Simulation summary

We ran r2SCAN+rVV10 on 2H-InAs (T = 300 K) and found that its phonon frequency below which 50% of the heat is carried is 34 cm^-1 and its phonon frequency below which 90% of the heat is carried is 76 cm^-1.

We ran r2SCAN+U on LiU3O8 in Amm2 (at 300 K) and found that its phonon frequency below which 50% of the heat is carried is 64 cm^-1 and its phonon frequency below which 90% of the heat is carried is 159 cm^-1.

We ran r2SCAN on β-Ba3Y(BO3)3 (T = 600 K) and found that its phonon frequency below which 50% of the heat is carried is 46 cm^-1 and its phonon frequency below which 90% of the heat is carried is 131 cm^-1.

When LaCrS3 in Pnma, orthorhombic (T = 600 K) is calculated with r2SCAN, the phonon frequency below which 50% of the heat is carried is 62 cm^-1 and the phonon frequency below which 90% of the heat is carried is 171 cm^-1.

When Ca3Al3SbSi2O14 in P321, trigonal (T = 300 K) is calculated with r2SCAN, the phonon frequency below which 50% of the heat is carried is 116 cm^-1 and the phonon frequency below which 90% of the heat is carried is 487 cm^-1.

When Cu2CdGeTe2Se2 in Fmm2, orthorhombic (T = 300 K) is calculated with r2SCAN+rVV10, the phonon frequency below which 50% of the heat is carried is 26 cm^-1 and the phonon frequency below which 90% of the heat is carried is 70 cm^-1.

We ran r2SCAN on Nd2AlO3N in I4mm (at 600 K) and found that its phonon frequency below which 50% of the heat is carried is 85 cm^-1 and its phonon frequency below which 90% of the heat is carried is 470 cm^-1.

When Sr3MgGe2O8 in C2/c, monoclinic (T = 300 K) is calculated with r2SCAN, the phonon frequency below which 50% of the heat is carried is 57 cm^-1 and the phonon frequency below which 90% of the heat is carried is 319 cm^-1.